single Mg adatom on Si(111), with one CH3 on each top Si atom by r²SCAN+rVV10 -> distance to the nearest H atom (at its lowest site) 3.51 Å, height above the clean surface's outermost atom (at its lowest site) 3.16 Å, Bader charge (at its lowest site) 0.05 e, magnitude of its Hirshfeld spin moment (at its lowest site) 0.00 μB